NiMnTi2O6 (R3) by r2SCAN+U -> √⟨u²⟩ per Cartesian component for Ni at 0 K 0.039 angstrom, √⟨u²⟩ per Cartesian component for Mn at 0 K 0.042 angstrom, √⟨u²⟩ per Cartesian component for Ti at 0 K 0.038 angstrom, √⟨u²⟩ per Cartesian component for O at 0 K 0.053 angstrom
half-Heusler TiNiSn (F-43m) by r2SCAN meta-GGA -> √⟨u²⟩ per Cartesian component for Ti at 0 K 0.041 angstrom, √⟨u²⟩ per Cartesian component for Ni at 0 K 0.039 angstrom, √⟨u²⟩ per Cartesian component for Sn at 0 K 0.033 angstrom
La3Ga5ZrO14 (P321) by r2SCAN meta-GGA -> √⟨u²⟩ per Cartesian component for La at 0 K 0.035 angstrom, √⟨u²⟩ per Cartesian component for Ga at 0 K 0.038 angstrom, √⟨u²⟩ per Cartesian component for Zr at 0 K 0.034 angstrom, √⟨u²⟩ per Cartesian component for O at 0 K 0.059 angstrom
Rb4ThO4 (C2/m) by r2SCAN meta-GGA -> √⟨u²⟩ per Cartesian component for Rb at 0 K 0.050 angstrom, √⟨u²⟩ per Cartesian component for Th at 0 K 0.031 angstrom, √⟨u²⟩ per Cartesian component for O at 0 K 0.065 angstrom
Cd2GeP4 (Pnma) by r2SCAN meta-GGA -> √⟨u²⟩ per Cartesian component for Cd at 0 K 0.045 angstrom, √⟨u²⟩ per Cartesian component for Ge at 0 K 0.041 angstrom, √⟨u²⟩ per Cartesian component for P at 0 K 0.050 angstrom
Sc3S (Cmcm) by r2SCAN meta-GGA -> √⟨u²⟩ per Cartesian component for Sc at 0 K 0.047 angstrom, √⟨u²⟩ per Cartesian component for S at 0 K 0.052 angstrom
K2PbNi(NO2)6 (Fm-3) by r2SCAN+U -> √⟨u²⟩ per Cartesian component for K at 0 K 0.077 angstrom, √⟨u²⟩ per Cartesian component for Pb at 0 K 0.036 angstrom, √⟨u²⟩ per Cartesian component for Ni at 0 K 0.043 angstrom, √⟨u²⟩ per Cartesian component for N at 0 K 0.061 angstrom, √⟨u²⟩ per Cartesian component for O at 0 K 0.077 angstrom
orthorhombic Bi2Se3 (Pnma) by r2SCAN+rVV10 -> √⟨u²⟩ per Cartesian component for Bi at 0 K 0.039 angstrom, √⟨u²⟩ per Cartesian component for Se at 0 K 0.045 angstrom
Sr4AlTaO8 (Cmmm) by r2SCAN meta-GGA -> √⟨u²⟩ per Cartesian component for Sr at 0 K 0.039 angstrom, √⟨u²⟩ per Cartesian component for Al at 0 K 0.043 angstrom, √⟨u²⟩ per Cartesian component for Ta at 0 K 0.026 angstrom, √⟨u²⟩ per Cartesian component for O at 0 K 0.057 angstrom
BaSrNI (R-3m) by r2SCAN+rVV10 -> √⟨u²⟩ per Cartesian component for Ba at 0 K 0.040 angstrom, √⟨u²⟩ per Cartesian component for Sr at 0 K 0.043 angstrom, √⟨u²⟩ per Cartesian component for N at 0 K 0.072 angstrom, √⟨u²⟩ per Cartesian component for I at 0 K 0.043 angstrom
BiSb7Te12 (C2/m) by r2SCAN+rVV10 -> √⟨u²⟩ per Cartesian component for Bi at 0 K 0.039 angstrom, √⟨u²⟩ per Cartesian component for Sb at 0 K 0.045 angstrom, √⟨u²⟩ per Cartesian component for Te at 0 K 0.042 angstrom
MgGa2Te4 (P-42m) by r2SCAN+rVV10 -> √⟨u²⟩ per Cartesian component for Mg at 0 K 0.061 angstrom, √⟨u²⟩ per Cartesian component for Ga at 0 K 0.047 angstrom, √⟨u²⟩ per Cartesian component for Te at 0 K 0.042 angstrom